formula; functional; remark; thermodynamic energy threshold E_thr at 0 K [eV]
gas-phase dissociative ionization e⁻ + SiHMeCl2 → SiHCl2⁺ + CH3 + 2 e⁻; ωB97M-V//ωB97X-D3(BJ); not checked against measurements; 11.70